quartz (silica) (#154), magnesium atom occupying a silicon lattice site, charge -1, spin 1/2, about C1 symmetry, nucleus: O with 1 Si at 1.57 Å and 1 Mg at 1.88 Å, 2.76 Å from the atom with the most spin / r²SCAN on HSE06 geometries (remark: HSE06, which gave the structure, may spread the hole too far; in a test radical the isotropic part was over 25% off the all-electron value) / ¹⁷O A_iso: -30.7 MHz / ¹⁷O anisotropic HFCC A_aniso (A∥ = A_iso + 2A_aniso): -33.6 MHz